First-principles data

Task: estimate the rev-vdW-DF2 result for the reaction SiSiSi* → Si2* + Si* on Ru(0001).
Answer: Si-Si distance in the transition state (breaking bond) 4.24 Å, magnitude of the transition state's imaginary frequency (rigid slab) 22 cm-1, net Bader charge on the adsorbate in the transition state 1.01 e and zero-point correction to the forward barrier 0.01 eV

Q: What does rev-vdW-DF2 give for the reaction Si3H8* → SiH3SiH2* + SiH3* on Si-terminated PtSi(011) (axes b < a < c)?
A: The Si-Si distance in the transition state (breaking bond) is 2.57 Å, the magnitude of the transition state's imaginary frequency (rigid slab) is 253 cm-1, the net Bader charge on the adsorbate in the transition state is 0.07 e and the zero-point correction to the forward barrier is -0.05 eV.

Task: estimate the rev-vdW-DF2 result for the decomposition of surface-bound Si2H6 to 2 surface-bound SiH3 fragments on the W(110) facet (remark: it probably has a faster way to split).
Answer: Si-Si distance in the transition state (breaking bond) 3.86 Å, magnitude of the transition state's imaginary frequency (rigid slab) 227 cm-1, net Bader charge on the adsorbate in the transition state -0.83 e and zero-point correction to the forward barrier 0.00 eV

Q: What does rev-vdW-DF2 give for the decomposition of surface-bound SiHSiH to 2 surface-bound SiH fragments on the Mo(321) facet?
A: The Si-Si distance in the transition state (breaking bond) is 4.04 Å, the magnitude of the transition state's imaginary frequency (rigid slab) is 97 cm-1, the net Bader charge on the adsorbate in the transition state is -0.68 e and the zero-point correction to the forward barrier is 0.00 eV.

Q: What does rev-vdW-DF2 give for the SiH3SiH2* ⟶ SiH3* + SiH2* dissociation on the mixed Ru/Si-terminated (110) facet of RuSi (CsCl type)?
A: The Si-Si distance in the transition state (breaking bond) is 4.43 Å, the magnitude of the transition state's imaginary frequency (rigid slab) is 75 cm-1, the net Bader charge on the adsorbate in the transition state is 0.43 e and the zero-point correction to the forward barrier is -0.04 eV.

Q: What does rev-vdW-DF2 give for the reaction SiH2SiH2* → 2 SiH2* on Si-terminated C49-TiSi2(021) (axes a < c < b) (remark: the saddle has no imaginary mode on a rigid slab; an earlier saddle may be higher)?
A: The Si-Si distance in the transition state (breaking bond) is 3.27 Å, the net Bader charge on the adsorbate in the transition state is -0.61 e and the zero-point correction to the forward barrier is -0.05 eV.

Task: estimate the rev-vdW-DF2 result for the elementary step SiH3SiH2* → SiH3* + SiH2* on the Co/Si termination of CoSi(100) in the presence of 12.8 preadsorbed Si atoms/nm² (supercell area of 1.17 nm²).
Answer: Si-Si distance in the transition state (breaking bond) 2.60 Å, magnitude of the transition state's imaginary frequency (rigid slab) 124 cm-1, net Bader charge on the adsorbate in the transition state -0.08 e and zero-point correction to the forward barrier -0.02 eV

Task: estimate the rev-vdW-DF2 result for the reaction Si2* → 2 Si* on Si-terminated Mo3Si(110).
Answer: Si-Si distance in the transition state (breaking bond) 3.65 Å, magnitude of the transition state's imaginary frequency (rigid slab) 112 cm-1, net Bader charge on the adsorbate in the transition state -0.24 e and zero-point correction to the forward barrier -0.01 eV

Task: estimate the rev-vdW-DF2 result for the reaction SiCl2SiCl3* → SiCl3* + SiCl2* on Si-terminated IrSi(011) (axes b < a < c) (remark: the barrier may be too low, as DFT didn't follow the whole path).
Answer: Si-Si distance in the transition state (breaking bond) 3.53 Å, magnitude of the transition state's imaginary frequency (rigid slab) 3 cm-1, net Bader charge on the adsorbate in the transition state -0.15 e and zero-point correction to the forward barrier -0.03 eV

Task: estimate the rev-vdW-DF2 result for the reaction SiH3SiH2SiH2* → SiH3SiH2* + SiH2* on Si-terminated MnP-type RhSi(011) (axes b < a < c) (remark: the saddle has no imaginary mode on a rigid slab).
Answer: Si-Si distance in the transition state (breaking bond) 3.53 Å, net Bader charge on the adsorbate in the transition state 0.48 e and zero-point correction to the forward barrier -0.02 eV